DFT results

1. In-Ga-Zn oxide (amorphous, 3:1:1 metal atomic ratio), O atom (bonded to 1 In and 3 Zn; 2.69 Å from the defect) at an O vacancy holding two H (charge +2; as one H on metal and a hydroxyl; the missing O was bonded to 1 In and 3 Zn; nearest metals In at 2.0 Å, Zn at 2.1 Å, Zn at 2.3 Å, Zn at 2.8 Å and Zn at 3.1 Å): r²SCAN (remark: not checked against measurements; a learned potential made the glass; without the cell's charged background, about 0.2 eV higher per unit of positive charge; with the core hole its sign may differ) O 1s BE shift (initial state only) vs. mean O BE of the defect-free film 0.39 eV, initial-state chemical shift of the O 1s XPS binding energy from the same atom's defect-free value 0.57 eV
2. short-circuited Zr/wz-Al<sub>0.67</sub>Sc<sub>0.33</sub>N/Zr heterostructure with all layers (0001)-oriented, monodomain ordered-alloy slab of 8 cation planes, minority cations forming zigzag chains, hcp Zr strained to be commensurate with the slab: self-consistent HSE06 on r2SCAN+rVV10 geometries (remark: not checked against measurements; an interface reacted; a hybrid is unreliable in the metal) out-of-plane electric field in the film (negative when opposite to the polarization) 0.3 MV/cm
3. adsorbate-free Cu(111) surface, ordered monolayer of the phosphonic acid C8H19O3P (R-PO(OH)2 → RPO3H* + ½ H2, R = octyl): BEEF-vdW on rev-vdW-DF2 geometries (remark: not checked against measurements; a small difference, which magnifies errors) differential reaction energy per molecule from 3.64 to 4.55 molecules/nm² (negative = favorable) -2.3 eV, differential reaction energy per molecule from 4.55 to 5.21 molecules/nm² (negative = favorable) 0.7 eV
4. hexagonal wurtzite AlN with a cation-site Ca fraction of 2.08% and an anion-site O fraction of 2.08%, fully relaxed, single Al<sub>47</sub>CaN<sub>47</sub>O SQS: r2SCAN+rVV10 static dielectric constant in the c-plane, strain-clamped 7.81, static dielectric constant parallel to c at constant strain, ε<sub>∥</sub>^S 9.32
5. amorphous Ga-Zn mixed oxide with a molar Ga-to-Zn ratio of 1:5, Zn atom (neighbours O at 1.93, 1.95, 1.97 and 2.07 Å; nearest metal Zn at 2.77 Å; 2.82 Å from the defect) at an O vacancy (charge +1; the missing O was bonded to 1 Ga and 2 Zn; nearest metals Zn at 1.7 Å, Zn at 1.8 Å, Ga at 2.5 Å, Zn at 2.7 Å and Zn at 2.8 Å): HSE06 on r2SCAN geometries (remark: a learned potential made the glass; this form is never the stable one in HSE06) l = 0 component of the spin population in the atom's PAW augmentation sphere -0.003 electrons, p-orbital spin population in the atom's PAW sphere -0.002 electrons, on-site d spin population (PAW sphere) 0.008 electrons
6. isolated system of one neutral magnesium atom and one neutral cesium atom, lowest-lying state found, unrestricted orbitals: scalar-relativistic Hartree-Fock (remark: unlike r2SCAN's) difference between the numbers of majority- and minority-spin electrons at 0.45 Å 5, difference between the numbers of majority- and minority-spin electrons at 0.5 Å 5, difference between the numbers of majority- and minority-spin electrons at 0.8 Å 3, difference between the numbers of majority- and minority-spin electrons at 1 Å 3, difference between the numbers of majority- and minority-spin electrons at 1.1 Å 3, difference between the numbers of majority- and minority-spin electrons at 1.2 Å 3
7. polar orthorhombic ZrO<sub>2</sub> (space group 29) with cation-site Sr at 3.12% and compensating O vacancies on 1.56% of the O sublattice, (111) film, in-plane biaxial strain -3%, a single quasi-random Zr<sub>31</sub>SrO<sub>63</sub> configuration: r2SCAN+rVV10 cell volume per cation 32.97 Å³, mean displacement of the anions along the polar axis from the cubic fluorite positions 0.305 Å, mean in-plane stress (tensile positive) -12.3 GPa
8. In-doped zinc-blende GaN (16.7% of cations replaced), fully relaxed, single Ga<sub>40</sub>In<sub>8</sub>N<sub>48</sub> SQS: HSE06 on r2SCAN+rVV10 geometries (remark: not checked against measurements) VBM relative to wurtzite, aligned at the anions 0.00 eV, LUMO level relative to the wurtzite phase's LUMO, aligned at the anions -0.19 eV
9. quartz (SiO<sub>2</sub>) (P3<sub>2</sub>21, no. 154), Y dopant on a Si site, total spin moment of 1 μB in the 0 charge state and 0 μB in the -1 charge state: HSE06 (remark: it has rearranged away from the named sites) acceptor ionization energy (0/-) 1.57 eV, charge-state transition level (0/-) under the CBM 6.25 eV
10. HfO<sub>2</sub>(-111) (monoclinic, fluorinated surface, 18.3 F/nm²), reaction Hf(CH3COO)* + F* + CH3COOH(g) → Hf(CH3COO)2* + HF(g) at a top Hf atom (originally bonded to already come out onto the surface, 6.3 Å from its site, and has 6 F), rebuilt surface, 1.31 nm² simulation cell: r2SCAN+rVV10 (remark: not checked against measurements; a state may be metastable; crowded by its periodic images; the surface has many rebuilt forms, and lower ones may exist; the surface is metastable, as it has a lower form) reaction energy of ligand uptake -0.53 eV
11. monoclinic ZrO2 (P21/c), C on O's site next to C on O's site, charge -2, at a 4-fold site of O and a 3-fold site of O, C1 symmetry, local vibrational mode: the only one, mainly a stretch of C-C: r²SCAN mode kinetic energy fraction on the second of the defect's two C atoms 0.54, mode kinetic energy fraction on one of the two defect C atoms 0.45
12. amorphous InGaZnO4 (cooled at 270 K/ps), O atom (bonded to 3 In at 2.01 to 2.08 Å), defect-free, quenched sample 2: r²SCAN (remark: such values missed their lab check; a learned potential made the glass) ¹⁷O QCC (C_Q) 5.61 MHz, quadrupolar asymmetry parameter η<sub>Q</sub> 0.60
13. amorphous Ga-Zn oxide (Ga:Zn = 1:2), O atom (neighbours Ga at 1.85 Å (which has 3 O), Ga at 1.92 Å (4 O), Ga at 1.94 Å (4 O); 2.56 Å from the defect) at an O vacancy (charge +1; the missing O was bonded to 1 Ga and 2 Zn; nearest metals Zn at 1.6 Å, Ga at 1.8 Å, Zn at 2.4 Å, Ga at 3.2 Å and Zn at 3.4 Å): r²SCAN (remark: a learned potential made the glass; this form is never the stable one in HSE06) l = 0 component of the spin population in the atom's PAW augmentation sphere 0.005 electrons, p-orbital spin population in the atom's PAW sphere 0.052 electrons
14. an isolated pair of neutral O and Cd atoms, lowest electronic state found, relative to the separate atoms: scalar-relativistic MP2 (remark: not checked against measurements) pair interaction energy at an interatomic distance of 0.5 Å 780.3 eV, pair interaction energy at an interatomic distance of 0.6 Å 427.9 eV, pair interaction energy at an interatomic distance of 0.7 Å 245.0 eV, pair interaction energy at an interatomic distance of 0.8 Å 145.9 eV, pair interaction energy at an interatomic distance of 0.9 Å 89.00 eV, pair interaction energy at an interatomic distance of 1 Å 54.62 eV
15. Co(CO)<sub>3</sub>(NO) adsorbed on Cl-terminated Si(100)-(2×1) with one Cl per dimer atom, molecular adsorption, coverage 0.85 nm⁻²: HSE06-D3//r2SCAN+rVV10 (remark: not checked against measurements) adsorption energy E<sub>ads</sub> (negative = exothermic) -0.33 eV
16. bare Ru(0001), reaction Ru(dmbd)(CO)3 → Ru(dmbd)(CO)2* + CO* (Ru(dmbd)(CO)3 = tricarbonyl(2,3-dimethylbutadiene)ruthenium) at a full inhibitor layer of trimethoxy(propyl)silane (bound by Si(nPr)(OMe)3 → SiC6H15O3* + ½ H2; 1.9 per nm²), less one molecule per cell,, 1.57 nm² cell: optB88-vdW//r2SCAN+rVV10 (remark: not checked against measurements) ΔE<sub>rxn</sub> (separated reactants → adsorbed products) -3.51 eV
17. alpha-Al<sub>2</sub>O<sub>3</sub>, Cr dopant on an Al site, total spin moment of 1 μB in the +2 charge state and 2 μB in the +1 charge state: r²SCAN (remark: from an extrapolated curve; such barriers missed their lab check, and real ones can be far lower) hole capture barrier from Marcus theory (initial charge state +1) 0.22 eV
18. formation of the [PtCl3(OH)2(H2O)]⁻ anion by H⁺ release from aqueous [PtCl3(OH)(H2O)2]: PBE0-D3(BJ)/SMD//B3LYP-D4 with 12 explicit outer waters (remark: the same calculation in ωB97M-V/SMD missed its lab check; the method's mean absolute error on like measurements is 2.2 log units; a species may have a lower form) pKa (25 °C) 2.5
19. rhombohedral BaTiO<sub>3</sub>, interstitial Cu atom: DD-RSH-CAM (remark: a lower state may be missing; this method missed its lab check on levels) emission FWHM at 300 K for hole capture in charge state +1 0.80 eV
20. H<sub>2</sub>(ads) on clean Ir(111), molecular adsorption, coverage 0.98 nm⁻²: r2SCAN+rVV10 (remark: at best metastable, as a reacted form is lower in r2SCAN+rVV10) energy cost of deforming the surface to its adsorbed geometry 0.00 eV, energy cost of distorting the adsorbate from its free geometry to its adsorbed geometry 0.00 eV, ΔE<sub>int</sub> of the deformed adsorbate and slab -0.06 eV, nonlocal dispersion contribution to the adsorption energy -0.04 eV, ΔE<sub>ZPE</sub> on adsorption 0.02 eV, maximum harmonic frequency of the adsorbate 4341 1/cm
21. gas-phase dissociation AcOnBu → CH3CH2CH2CH2OCO + CH3, parent molecule: butyl acetate: B2GP-PLYP-D3(BJ)//ωB97X-D3(BJ) (remark: not checked against measurements) ΔE<sub>diss</sub>(0 K) 3.90 eV
22. gas-phase dissociative ionization e⁻ + 4-MeC6H4NH2 → C7H8N⁺ (SMILES Cc1ccc([NH])cc1) + H + 2 e⁻, parent molecule: 4-methylaniline: r2SCAN-D4//ωB97X-D3(BJ) thermochemical onset at 0 K 11.34 eV
23. peroxide-type STH defect (q = +2) in a-InGaZnO (In/Ga/Zn = 4/2/3), E<sub>F</sub> at the conduction band minimum, pristine-film reference, on atoms within a few Å of an O site with states at the VBM (original first shell: 1 Zn at 1.90 Å, 2 In at 2.04 and 2.17 Å): DD-PBE0 (remark: a learned potential made the glass; not checked against measurements, and a related check on crystals missed; one site in one model) defect formation energy E^f[X^q] for q = +2 2.96 eV
24. cubic Y<sub>2</sub>O<sub>3</sub>, interstitial Cu atom, Δμ<sub>i</sub> = 0 for all elements, relative to the elemental phases: rev-vdW-DF2 with HSE06 band edges (remark: a lower state may be missing; not checked against measurements) defect formation energy at mid-gap 2.27 eV, lowest-formation-energy charge state at midgap 1 e
25. Ge DB backed by three Ge atoms near the Ge(001)/Al<sub>2</sub>O<sub>3</sub> interface, 0.6 Å into the Ge from interface 2, the lower (001) face of Ge against Al2O3, total charge +1, reaction: Ge-H + H in a bond of the channel → bare Ge + H2: HISS (remark: one path at one site in one model; an end point may not be fully relaxed; more than one step, with one saddle converged; the path dips below its start; the reactants have a lower arrangement; not checked against measurements) ΔE‡ (forward) 0.90 eV
26. hydrogen interstitial near the heterointerface of an amorphous Al<sub>2</sub>O<sub>3</sub> film on amorphous In<sub>3</sub>GaZn<sub>2</sub>O<sub>8</sub>, z = 3.2 Å into a-Al<sub>2</sub>O<sub>3</sub> (z = 0 at interface 1), nearest bonded atoms 1 O at q = +1 and 3 Al at q = -1: HSE06 (remark: one site in one model) total spin magnetic moment (q = 0) 1 Bohr magnetons, IAO charge of the H atom, charge state 0 0.08 e, largest atomic Hirshfeld spin population, on H, charge state 0 0.54 Bohr magnetons
27. elementary step AlH<sub>3</sub>Cl* + NiCl* → AlH<sub>2</sub>Cl* + NiHCl* on Al/Ni-terminated NiAl(110): optB88-vdW//rev-vdW-DF2 (remark: the same calculation in rev-vdW-DF2 missed its lab check) reaction barrier referenced to the separately adsorbed reactants 0.38 eV
28. AlN(10-10) (clean surface), C atom (bonded to 3 H and O) of intact adsorbed MeOH, θ = 1.08 nm⁻²: r2SCAN+rVV10 (remark: at best metastable, as a reacted form is lower) length of the C–H bond 1.09 Å, length of the C–O bond 1.45 Å, height above the topmost non-hydrogen atom of the adsorbate-free surface 2.6 Å
29. the reaction CH3CCHC(CH2)O* → CH2CCHC(CH2)O* + H* on Mo(110): harmonic transition-state theory on rev-vdW-DF2 (remark: this method missed its lab check on barriers) lg(k<sub>fwd</sub>/s⁻¹) at 200 °C 8.8, lg(k<sub>fwd</sub>/s⁻¹) at 300 °C 9.5, lg(k<sub>fwd</sub>/s⁻¹) at 400 °C 10.1, log10 of the backward rate constant in site⁻¹ s⁻¹ at 300 °C and unit coverages 7.0
30. O at an interstitial site in amorphous In-Ga-Zn oxide (In:Ga:Zn = 1:3:2 at. ratio), peroxo site, q = 0 geometry: d(O–Ga) = 1.87 Å, d(O–Zn) = 2.05 Å, d(O′–Zn) = 2.07 Å, d(O′–In) = 2.14 Å: HSE06 (relaxed in HSE06) (remark: a learned potential made the glass; not checked against measurements, and a related check on crystals missed; one site in one model) charge-state transition level (0/2-) referenced to the VBM 1.77 eV
31. wurtzite GaN (P6<sub>3</sub>mc, no. 186), complex formed by a Ge dopant on a Ga site and an O dopant on a N site, most stable geometry for each charge state: HSE06 (remark: the pair may not be bound; not checked against measurements) relaxation volume (charge state +2, electron reservoir at the VBM) 1.3 Å³, relaxation volume in charge state +2 with the Fermi level at the conduction band minimum 13.5 Å³, dΔE_f/dε for (001) in-plane biaxial strain (positive in tension), q = +2, ε<sub>F</sub> = 0 at the VBM -79 meV/%, linear coefficient of E<sub>f</sub>(ε) for uniaxial stress in the [100] direction, ε > 0 in tension, charge state +2, ε<sub>F</sub> at the VBM -27 meV/%
32. V_O in TiN(001)/m-ZrO<sub>2</sub>(010)/TiN(001) with 5.5×10¹⁴ cm⁻² extra O, in monoclinic ZrO<sub>2</sub>, 6.7 Å from the outermost electrode layer at interface 2, site with 3 Zr nearest neighbours, areal density 9.2×10¹³ cm⁻²: HSE06 (remark: one site in one model; a lone defect's would differ; not checked against measurements) formation energy at the metal gate Fermi level, chemical potential from O<sub>2</sub> molecules 5.62 eV, scavenging reaction energy, this site's O to an inner N site of the electrode with the N pushed interface-ward or into the interface, negative if favorable 4.70 eV, energy change on transferring O from this site to a pre-existing N vacancy in the gate metal (negative if favorable) 1.17 eV, interface segregation energy of O from this site, nearer interface (negative if favourable) 4.02 eV